Calculated properties

ordered In$_{0.5}$Ga$_{0.5}$BiO$_3$ (space group R3, No. 146) by WC → energy relative to the composition-weighted average of In$_3$GaO$_6$ and Bi$_3$GaO$_6$ in their R3 forms -42.62 meV atom⁻¹